Computed values

Calculations on Li2FeInO4 in Pm, #6 (transition: Néel) with r²SCAN fit to orders, Monte Carlo yield a Néel temperature from energy mapping of 145 K.

As measured, NaMnSb (P4/nmm) has a Néel temperature of 380 K (PbFCl type). Calculations on NaMnSb in P4/nmm, #129 (transition: Néel) with r²SCAN+rVV10 fit to orders, Monte Carlo yield a Néel temperature from energy mapping of 397 K.